Calculated properties

At the a mean-field microkinetic model on optB88-vdW//rev-vdW-DF2 (worse than guessing on published processes) level, thermal Rh ALD (Rh(C2H4)2(acac) + Zn(C2H5)2) on Rh(111) (doses: 10 Pa for 2 s then 100 Pa for 10 s, with 5 s purges, acac: acetylacetonate) (remark: this model missed its lab check; the model has no sink for the precursor's carbon, so any that stays limits growth; saturation is unsure, as dense layers rebuild the surface; no growth of Rh, with solid C favoured; that may be false, as this functional puts deposition too far uphill) shows a net Rh growth per cycle at 200 °C of 0.00 atoms/nm² and a net Rh growth per cycle at 300 °C of 0.12 atoms/nm².